Calculated properties

Compound	Symmetry	System	Theory	Remark	Result
HfCu2MgO4	P-6m2, No. 187	-	DFT (PBE)	doubtful	near-Fermi-level density of states (DOS, window half-width ≈ 0.2 eV) 0.497 states/eV per atom
VTi3O8	C2/m, No. 12	(100) in-plane biaxial strain of +1.5%	PW91+U	-	maximum spin magnetic moment on a single atom 0.979 Bohr magnetons
Ti2ZrBa3O9	Pmm2, No. 25	uniaxial strain ε = -1% along [001]	PET-OMAD-S (machine-learned potential)	-	E(ε) − E(0) 0.650 meV per atom; longitudinal stress in uniaxial tension (+) or compression (−) -1.579 GPa
GaTe	-	sheet	r²SCAN+D3(BJ)	-	IP 5.53 eV